MACE-MPA-0 (machine-learned potential) run on MnFe3CoPd2Ni [#12] (remark: doubtful: the cell and its end members may not have kept one structure) finished: enthalpy of mixing ΔH_mix from the I4/mmm end members Fe4CoPd2Ni and Mn4CoPd2Ni = 16.90 meV per atom